MoNb5 (P4/mmm) by r²SCAN → average DOS within approximately ±0.2 eV of the Fermi level 1.149 states/eV per atom
Al2Pd (Fm-3m) by SevenNet-l3i5 (machine-learned potential) → atomic volume 17.5 Å³/atom
SnTi4SiC2 (P-6m2), -0.5% uniaxial strain along [11-20] by MACE-MPA-0 (machine-learned potential) → energy relative to the unstrained structure 0.260 meV atom⁻¹, uniaxial stress (tension positive) -1.204 GPa
CdCsCl2Br (P4/mmm) by LDA → stiffness matrix element C33 75.18 GPa, stiffness matrix element C44 11.88 GPa, Hill-averaged Poisson ratio 0.315, longitudinal acoustic velocity (polycrystalline average) 3.711 km/s, polycrystalline transverse sound velocity 1.931 km/s, Debye temperature (elastic) 211.4 K